Simulation summary

According to DFT (r2SCAN), Na2Zn2S3 [No. 14] has a formation energy from the elements of -1.08 eV/atom.